Computed values

Crystal & Symmetry & measured & Functional & Remark & Formation energy from the elements [eV per atom] \\
\hline
HgSiSb$_{2}$ & P4/mmm & - & MACE-MPA-0 (machine-learned potential) & - & 0.28 \\
InCo$_{4}$Ge & P$\bar{6}$m2 & - & PW91 & doubtful: it includes the strain energy of another functional's geometry & 0.18 \\
RuLaSr$_{2}$O$_{6}$ & R$\bar{3}$ & - & LAK & doubtful: it includes the strain energy of another functional's geometry & -2.74 \\
GaY$_{3}$P$_{4}$ & Pm$\bar{3}$m & - & r2SCAN meta-GGA & - & -1.28 \\
BiPSe$_{4}$ & Cmcm & - & GGA-PBE & - & -0.05 \\
GeTe & Pnma & GeTe (R3m): formation enthalpy -33.5 kJ/mol & rVV10 & - & -0.11 \\
B$_{4}$N$_{3}$P & Amm2 & - & PET-OMat-S (machine-learned potential) & - & -0.58 \\
Ru$_{2}$CaSrO$_{6}$ & P4/mmm & - & MACE-MPA-0 (machine-learned potential) & - & -1.85 \\
Cu6AlGe & Pmm2 & - & vdW-DF-cx & - & -0.10 \\
AlGaAg$_{2}$O$_{4}$ & Pc & - & GGA-PBEsol & - & -1.56 \\
VTa$_{3}$N$_{4}$O$_{4}$ & Cm & - & GGA-PBEsol & - & -1.86 \\
Al$_{3}$B$_{5}$N$_{8}$ & P3m1 & - & DFT-LDA & doubtful: it includes the strain energy of another functional's geometry & -0.84 \\
In4SeS3 & P3m1 & - & r2SCAN+D3(BJ) & doubtful: it includes the strain energy of another functional's geometry & -0.74 \\
SnTiS$_{4}$ & P3m1 & - & SCAN & doubtful: it includes the strain energy of another functional's geometry & -0.95 \\
CoZrSi$_{4}$ & Amm2 & - & PET-OMat-S (machine-learned potential) & - & -0.33 \\
ZrGe$_{2}$SiO$_{8}$ & P3 & - & GGA-PBE & - & -2.30 \\